| Compound | Case | Functional | Remark | Adsorption energy (negative if bound) [eV] |
|---|---|---|---|---|
| YCp3 adsorbed on α-cristobalite SiO2(101) with 4.9 single silanols per nm² | coverage 0.61 per nm², intact | ωB97M-V//r²SCAN+rVV10 | the same calculation in r2SCAN+rVV10 missed its lab check | -1.53 |